First-principles data

| formula | case | method | remark | result |
|---|---|---|---|---|
| amorphous SiO2 with 4.1 OH per 100 Å² of surface | reaction O-H* + Al(iBu)3 → O-Al(iBu)2* + isobutane (Al(iBu)3 = triisobutylaluminium), slab cell with a surface area of 1.45 nm² | r2SCAN+rVV10 | one patch of a glass that a learned potential made; the reference surface relaxed to a lower form; the slab has a lower form | dTS(H–C) of the bond formed in the reaction 1.51 angstrom; dTS(Al–O) of the bond formed in the reaction 1.93 angstrom; O–H separation at the saddle point for the bond that breaks 1.12 angstrom; Al–C separation at the saddle point for the bond that breaks 2.11 angstrom; TS imaginary frequency (lower bound) 615 cm⁻¹; zero-point vibrational energy (ZPVE) correction to the transition-state energy vs separated reactants -0.06 eV |
| amorphous indium gallium zinc oxide with an atomic ratio of In:Ga:Zn = 4:1:1 | O atom (bonded to 3 In and 1 Zn at 2.01 to 2.44 Å), undefected host, quenched structure no. 4 | r2SCAN with semicore states | such values missed their lab check; a learned potential made the glass | ¹⁷O quadrupolar coupling constant C_Q 3.91 MHz |